Simulation summary

transition-state theory on r2SCAN+rVV10 run on clean Ru(0001) surface, reaction HfCp(NMe2)3 → Hf(C5H5)(NMe2)2* + NMe2* (HfCp(NMe2)3 = (cyclopentadienyl)tris(dimethylamido)hafnium) at a full inhibitor layer of 1,2,4-triazole (bound by triazole → C2H3N3*; 3.8 per nm²), less one molecule per cell,, 1.57 nm² cell, gas at 10 Pa (remark: not checked against measurements; an unconfirmed saddle; with estimated vibrations) finished: log10 of the prefactor of the reaction from the adsorbed state in s⁻¹ (250 °C) = 8.4, log10 of the rate constant of the reaction from the adsorbed state in s⁻¹ (250 °C) = 1.4
rev-vdW-DF2 run on NH-covered Si-terminated PtSi(011) (cell axes b < a < c), 1.58 nm² cell (remark: not checked against measurements; the surface itself rearranges; at best metastable in rev-vdW-DF2; lies above a mixture of thinner and denser layers in rev-vdW-DF2) finished: mean formation energy per adsorbate (11.4 per nm², against NH3(g) and H2(g)) = 0.51 eV, mean formation energy per adsorbate (12.0 per nm², against NH3(g) and H2(g)) = 0.50 eV
HISS run on O vacancy with 2 N in place of 2 O beside it near the interface of amorphous SiO2 on amorphous InGaZnO4, 1.3 Å into the amorphous InGaZnO4 from interface 1 (remark: one site in one model; a metastable level in HSE06; the glass itself may hold the carrier; includes a wider rearrangement of the stack; an unsure charge correction; the same calculation in HSE06 missed its lab check) finished: transition level above valence band of amorphous InGaZnO4 (+2/+1) = 2.70 eV
B2GP-PLYP-D3(BJ)//ωB97X-D3(BJ) run on gas-phase dissociative ionization e⁻ + BMe2(NSi2H6) → BMe2⁺ + NSi2H6 + 2 e⁻ (remark: not checked against measurements) finished: thermochemical threshold energy at 0 K = 11.76 eV
HSE06 (partly with r2SCAN force constants) + T-matrix and Boltzmann transport run on BN (F-43m), As on B's site, neutral (remark: the same calculation in r2SCAN missed its lab check; from a small supercell, whose images affect the defect strongly) finished: threshold defect concentration (lowering the lattice thermal conductivity at 300 K by 10%) = 1.9e+18 cm⁻³, threshold defect concentration (lowering the lattice thermal conductivity at 300 K by 50%) = 3.2e+19 cm⁻³
rev-vdW-DF2 with HSE06 band edges run on 4H-silicon carbide, interstitial Cl atom (Cl_i), with the pure elements as reservoirs (remark: a lower state may be missing; not checked against measurements) finished: formation energy with Fermi level in mid gap = 7.90 eV, most stable charge with Fermi level in mid gap = 1 e
B2GP-PLYP-D3(BJ)//ωB97X-D3(BJ) run on gas-phase ion-pair formation e⁻ + InMe(SiH3) → In(SiH3)⁺ + CH3⁻ + e⁻ (remark: not checked against measurements) finished: thermochemical threshold energy at 0 K = 8.29 eV
DFT-r2SCAN run on non-crystalline In–Ga–Zn oxide with [In]:[Ga]:[Zn] = 2:1:2, In atom (neighbours O at 2.10, 2.10, 2.19, 2.20, 2.23 and 2.31 Å; nearest metal Ga at 3.04 Å; 4.02 Å from the defect) at an O vacancy (charge +1; the missing O was bonded to 2 Ga and 1 Zn; nearest metals Ga at 1.6 Å, Ga at 1.9 Å, Zn at 2.1 Å, Zn at 3.0 Å and In at 3.2 Å) (remark: not checked against measurements; a learned potential made the glass; this method's Ga and In couplings were 30 to 70% too small in two measured radicals; the isotropic part lacks core polarization; this form is never the stable one in HSE06) finished: isotropic ¹¹⁵In hyperfine coupling = 27.9 MHz, principal ¹¹⁵In hyperfine value (smallest in size) = 26.9 MHz, principal ¹¹⁵In hyperfine value (middle in size) = 27.7 MHz, principal ¹¹⁵In hyperfine value (largest in size) = 29.2 MHz
rev-vdW-DF2//r2SCAN+rVV10 run on α-cristobalite SiO2(101) with 4.9 Q3 silanols (single Si-OH) per nm², reaction O-WF5* + H2O2 → O-WF4(OOH)* + HF (co-reactant's ligand exchange; following O-H* + WF6 → O-WF5* + HF; the grafted W is bonded to one O of the surface), 1.63 nm² cell (remark: not checked against measurements) finished: adsorption energy before reaction (negative if bound) = -0.71 eV, reaction energy (from the separated reactants to the separated products) = 0.27 eV, reaction energy (from the separated reactants to the separated products, at the best site found) = -0.11 eV, reaction energy (from the separated reactants to the adsorbed products, before desorption) = 0.18 eV, desorption energy of the gaseous product = 0.09 eV
transition-state theory on r2SCAN+rVV10 run on amorphous TiO2 with 4.1 OH per nm², reaction [C2H5O]* + Ru(EtCp)2 → EtCp* + [C2H5O]Ru(EtCp) (Ru(EtCp)2 = bis(ethylcyclopentadienyl)ruthenium) at a full inhibitor layer of ethanol (bound by EtOH + OH* → C2H5O* + H2O; 4.1 per nm²), 1.46 nm² cell, gas at 10 Pa (remark: not checked against measurements; no saddle was found; one patch of a glass that a learned potential made; the products lie above the transition state; with estimated vibrations) finished: log10 of the reaction probability per collision (250 °C) = -25.2
r2SCAN-D4//PBE0-D3(BJ) run on gas-phase reaction Ti(OMe)4 + H2O → Ti(OH)(OMe)3 + MeOH (remark: not checked against measurements) finished: reaction enthalpy at 298 K = 11.6 kJ/mol
B2GP-PLYP-D3(BJ)//ωB97X-D3(BJ) run on gas-phase dissociative electron attachment e⁻ + HfCl3(SMe) → HfCl3 + SMe⁻ (remark: not checked against measurements) finished: thermochemical threshold energy at 0 K = 2.23 eV
harmonic transition-state theory on rev-vdW-DF2 run on SiBrI2(a) → SiBrI(a) + I(a) step on the C49-TiSi2(021) slab terminated by Si (bulk cell with a < c < b) (remark: this method missed its lab check on barriers; the surface itself rearranges; further bonds break past the saddle) finished: log10 of the backward rate constant in s⁻¹ (300 °C, per site at unit coverages) = 5.6
DFT-r2SCAN run on amorphous InGaZnO4 cooled from the melt at 270 K/ps, O atom (bonded to 2 In and 1 Ga at 1.86 to 2.11 Å), defect-free, quenched sample 3 (remark: such values missed their lab check; a learned potential made the glass) finished: quadrupole coupling C_Q of ¹⁷O = 4.43 MHz, field-gradient asymmetry η = 0.88
r2SCAN ΔSCF on r2SCAN+rVV10 geometries run on bare amorphous Al2O3, C atom (bonded to 3 H and Al; one of 2 alike) of intact adsorbed AlMe2Cl, coverage 0.90 per nm² (remark: its lab check passed, but had no case like this; one small patch, and a learned potential made the glass; at best metastable, as a reacted form is lower) finished: core-level C 1s binding energy (from the vacuum level of the adsorbate-free surface, calibrated to one measured line) = 288.86 eV
ωB97M-V//ωB97X-D3(BJ) run on electron-impact dissociative attachment of PI3 gas forming PI2 and I⁻ (remark: not checked against measurements) finished: thermochemical threshold energy at 0 K = -1.12 eV
DFT-PBEsol run on tetragonal Hf0.5Zr0.5O2 in P42/nmc with Y at 3.12% and Sc at 3.12% of the cation sites and O vacancies at 1.56% of the O sites for charge neutrality, stress-free, one quasi-random Hf15Zr15YScO63 cell (remark: the same calculation in r2SCAN+rVV10 missed its lab check) finished: energy relative to the polar Pca21 phase = 23.7 meV per formula unit
DFT-r2SCAN run on amorphous In-Ga-O with In:Ga = 3:1, O atom (neighbours Ga at 1.89 Å (which has 5 O), In at 2.16 Å (5 O), In at 2.22 Å (6 O), In at 2.25 Å (5 O); 3.89 Å from the defect) at an O vacancy (charge +2; the missing O was bonded to 1 In and 2 Ga; nearest metals Ga at 2.1 Å, In at 2.3 Å, Ga at 2.8 Å, In at 3.4 Å and Ga at 3.4 Å) (remark: such values missed their lab check; a learned potential made the glass; includes a lasting rearrangement of the glass) finished: quadrupole coupling C_Q of ¹⁷O = -2.24 MHz, field-gradient asymmetry η = 0.56
r2SCAN on r2SCAN+rVV10 geometries run on isolated slab with 3 metal-atom layers built from bulk ferroelectric Pca21 ZrO2 in the (100) orientation, polar axis c, bare (remark: not checked against measurements; the film left that phase as it relaxed, and what it became depends on the search) finished: excess energy per surface area (mean of both faces, relative to the crystal) = 1.403 J/m², energy relative to the bulk monoclinic (P21/c) phase = 801.5 meV per cation, magnitude of the difference between its faces' vacuum levels = 0.01 eV
PBE0-D3(BJ) run on gas-phase reaction Mo(OiPr)5 → Mo(OiPr)4 + OiPr finished: Mo-O distance to the leaving ligand in the reactant = 1.928 Å, total Wiberg-Mayer bond order to the leaving ligand = 0.79, relaxed force constant of the bond that breaks = 299 N/m, Bader charge on the leaving ligand in the reactant = -0.55 e, electronic dissociation energy to unrelaxed fragments = 367 kJ/mol
transition-state theory on r2SCAN+rVV10 (no better than guessing on published processes) run on bare buckled-dimer Si(100)-p(2×2) vs a-SiO2 (4.1 OH/nm²), initial uptake of SiH4 with no inhibitor, precursor at 10 Pa (remark: this method missed its lab check on sticking probabilities; first steps on ideal surfaces, not a film's selectivity; one patch of a glass that a learned potential made; the slab has a lower form; this approach missed its lab check on selectivity) finished: log10 of the uptake rate on bare Si over that on SiO2 (400 °C) = 9.9, log10 of the uptake rate on bare Si over that on SiO2 (500 °C) = 8.7, log10 of the uptake rate on bare Si over that on SiO2 (600 °C) = 7.0
r2SCAN on r2SCAN+rVV10 geometries run on bare RuAl(110), Cl atom (bonded to Si, and to Ru of the surface) of intact adsorbed SiH3Cl, coverage 1.00 per nm² (remark: at best metastable, as a reacted form is lower) finished: Bader charge of Cl (ground state) = -0.75 e, Bader charge of Cl (with the core hole, counting its charge) = -0.14 e, adsorbate's gain of Bader electrons with the core hole (which overstates the charge transfer) = 0.42
HSE06-D3//r2SCAN+rVV10 run on adsorbed Mo(CO)6 on β-Si3N4(0001) with surface densities of 6.0 nm⁻² NH2 and 6.0 nm⁻² NH, coverage 0.67 per nm², intact (remark: not checked against measurements) finished: adsorption energy (negative if bound) = -0.49 eV
r2SCAN + T-matrix and Boltzmann transport run on Al1 N1, Bi-for-Al substitution, neutral defects at 1e20 cm⁻³ (remark: this method missed its lab check) finished: mean phonon-defect scattering rate (2 THz) = 110 ns⁻¹, mean phonon-defect scattering rate (3 THz) = 170 ns⁻¹, mean phonon-defect scattering rate (4 THz) = 74 ns⁻¹, mean phonon-defect scattering rate (6 THz) = 89 ns⁻¹, mean phonon-defect scattering rate (8 THz) = 130 ns⁻¹, mean phonon-defect scattering rate (12 THz) = 120 ns⁻¹